Computed values

With r2SCAN, we obtain for HfZrAl5Si (Pmm2) a bulk modulus K of 116 GPa.

Calculations on TaW3C4 (P-6m2) with r2SCAN yield a formation energy of -0.2 eV/atom.

With r2SCAN, we obtain for the (101) facet of Pd2AgHg intermetallic (P4/mmm) an E_vac − EF of 4.5 eV.

With r2SCAN, we obtain for strontium lead zirconium oxide (Sr2PbZr3O9) (Pnma) a mass density of 6.30 g cm⁻³, an E_hull (compound itself excluded from the hull) of 12 meV per atom and an energy of cohesion of 6.57 eV/atom.

Calculations on Pt2SiS6 (C2/m) with r²SCAN+rVV10 yield a bulk modulus K of 48 GPa.

Calculations on CsSnBi (P3m1) with r²SCAN+rVV10 yield a net magnetization of 0.0 Bohr magnetons per atom.

Calculations on ordered Rb0.25K0.75TaO3 (P4/mmm) with r2SCAN yield a mass density of 7.23 g cm⁻³, an E_hull (compound itself excluded from the hull) of 6 meV per atom and an energy of cohesion of 6.36 eV/atom.

Calculations on Sr6Sn2NH (Fm-3m) with HSE06 yield a computed bandgap energy of 0.5 eV.